formula, symmetry, case, method, remark, result
CsBrF2, R-3m, "+1.5% biaxial strain in the (0001) plane, other dimensions held", MACE-MPA-0 (machine-learned potential), -, E_strain 0.641 meV atom⁻¹; average in-plane stress (σ_xx + σ_yy)/2 (tensile > 0) 0.269 GPa
Mg2CdZnO4, P-42m, -, SevenNet-0 (machine-learned potential), -, compression modulus 112 GPa
W7Ir, Pm-3, -, LDA, doubtful, electronic density of states near the Fermi level (within about 0.2 eV) 0.618 states/eV per atom
Ca2Cu3, #164, -, r²SCAN, -, average volume per atom 23.7 Å^3/atom
CsNaPdH2, #160, -, r²SCAN, -, hole conductivity effective mass (directional harmonic mean) 2.299 mₑ
AgCuSn4, #123, -, MACE-MPA-0 (machine-learned potential), -, compression modulus 57 GPa
V2Fe3Al, P4/mmm, -, PBEsol+SOC, -, electronic density of states near the Fermi level (within about 0.4 eV) 0.888 states/eV per atom; largest local spin magnetic moment μ_spin 0.853 μ_B; maximum on-site orbital magnetic moment (absolute value) 0.009 μ_B
CoPdAg2In, #156, -, PBEsol, -, electronic density of states near the Fermi level (within about 0.2 eV) 1.065 states/eV per atom; DOS spin polarization near E_F -63.55 %; largest local spin magnetic moment μ_spin 1.821 μ_B
LuInOSe2, #129, -, r2SCAN+D3(BJ)-ATM, -, heat of formation -1.97 eV atom⁻¹
MoZr2TiN4, #25, -, PBEsol, -, electronic density of states near the Fermi level (within about 0.2 eV) 0.437 states/eV per atom
MgZr2Au3, #123, -, LDA, -, electronic density of states near the Fermi level (within about 0.2 eV) 0.792 states/eV per atom
TaNb2C3, #187, fixed TaMo2C3 cell, PBEsol, -, "mean nearest-neighbor separation 2.204 Å; ⟨d_NN⟩ (Nb site, 6-fold coordination) 2.206 Å"
CaZnSe2, #166, -, LDA, -, heat of formation -1.19 eV atom⁻¹
L12 NbRh3, -, ε_biax = +1.5% in the (110) plane, PBEsol, without LO-TO splitting, maximum zone-center phonon frequency (no LO-TO splitting) 225 cm-1
EuAg2Zn2, #139, fixed CaAg2Zn2 cell, LDA, -, electronic density of states near the Fermi level (within about 0.2 eV) 0.844 states/eV per atom; DOS spin polarization near E_F 40.63 %; largest local spin magnetic moment μ_spin 6.677 μ_B
HgGaAlTe3Se, P1, -, PBEsol+D3(BJ), -, electron effective mass 0.16 mₑ
TiFeCoGa, #216, -, TPSS, -, electronic density of states near the Fermi level (within about 0.2 eV) 0.164 states/eV per atom; average v_F 2.110 10⁵ m/s
ZnTlAlSeTe3, #1, -, r²SCAN, -, theoretical smallest direct gap 0.804 eV
Ba2SeF2, #139, -, PBEsol, doubtful, hole conductivity effective mass (directional harmonic mean) 1.034 mₑ
GeHgS2, #164, -, PET-OMAD-S (machine-learned potential), -, compression modulus 32 GPa
Ba2CaScSb2, P-4m2, -, HISS, -, compression modulus 24 GPa
Ir5Al4Ge, P4/mmm, -2% uniaxial strain along [110], HISS, -, average volume per atom 13.3 Å^3/atom
Nb3Mo5, #38, -, PET-OMat-S (machine-learned potential), -, compression modulus 221 GPa
TaPdRhAl, I4/mmm, -, PBEsol, -, average volume per atom 14.5 Å^3/atom
As4Se5, #11, at 3 GPa, r2SCAN+D3(BJ), without LO-TO splitting, maximum zone-center phonon frequency (no LO-TO splitting) 261 cm-1
Li2GeS3, #44, -, BLYP, -, hole conductivity effective mass (directional harmonic mean) 1.249 mₑ; G_VRH 16.43 GPa; Young's modulus (Voigt–Reuss–Hill average) 42.06 GPa; ν_VRH 0.280; longitudinal wave speed c_L in a polycrystal 4.789 km s⁻¹
Ag2ZnSnS4, I-42m, +1.5% biaxial strain in the (001) plane, GW (G0W0 from r2SCAN), -, theoretical band-gap energy 1.29 eV
MgZn4O5, #119, -, PBEsol+U, -, electron effective mass 0.25 mₑ
MgHg3S2Se2, #160, -, r²SCAN, -, electronic density of states near the Fermi level (within about 0.2 eV) 0.384 states/eV per atom
Mg2Au3Sb, #164, -, HSE06, without LO-TO splitting, maximum zone-center phonon frequency (no LO-TO splitting) 235 cm-1
Sc2OS2, #36, -, r2SCAN+D3(BJ), -, average volume per atom 16.1 Å^3/atom
BaLaZn2Ga2, #164, -, HSE06, -, C33 64.75 GPa; C44 19.16 GPa; ν_VRH 0.226; longitudinal wave speed c_L in a polycrystal 3.816 km s⁻¹; polycrystalline shear wave velocity 2.271 km s⁻¹; Debye temperature (elastic) 252.2 K